Simulation summary

A neutral Y-on-Sc antisite (site 1 of 2) in YSc2In3N6 in Cm (24-atom cell) was studied in HSE06+D3(BJ), where its calculated widest gap near the Fermi level equals 2.571 eV and its calculated gap between filled and empty levels equals 2.571 eV.